Calculated properties

Au2 Ga2 Y1 (P4/nmm), (100) slab, 10.6 Å thin film by r²SCAN+SOC => work function 4.5 eV
C2 Nb3 Ta1 (Pmn21), (100) slab, 9.2 Å thin film by r²SCAN => work function 3.4 eV
Hf1 Ni1 Pt1 Zn1 (I-4m2), (100) slab, 9.9 Å thin film by HSEsol => work function 4.4 eV
Y3C2 (P-3m1), (11-20) surface, 3.6 Å film by SG4 => work function 2.0 eV
Ta4CoP (P4/mcc), (101) surface, 5.7 Å film by r²SCAN => work function 4.2 eV
Cu1 P1 Se1 (Pnma), (001) slab, 10.7 Å thin film by r²SCAN-L => work function 5.1 eV
Ru2Al3 (I4/mmm), (110) surface, 4.3 Å film by r²SCAN+rVV10 => work function 4.7 eV
Hf4 Mg1 N5, thin film exposing the (001) face, approx. thickness: 9 Å, orientation: {100} (parent cubic basis), substitution: Ca for outermost Mg by r²SCAN => work function 1.6 eV
Cu4 Hf1 Zn4 (I4/mmm), (110) slab, 11.9 Å thin film by r²SCAN+SOC => work function 4.5 eV
Si1 Ta1 V1 (Pnma), (001) slab, 15.7 Å thin film by r²SCAN+SOC => work function 4.4 eV
Nb3 S4 (P-3m1), two-dimensional crystal, thickness 1 layer by r²SCAN+D3(BJ) => work function 5.8 eV
Ga1 Hf2 Zn2 (Cmmm), (110) slab, 8.0 Å thin film by SCAN+rVV10 => work function 3.9 eV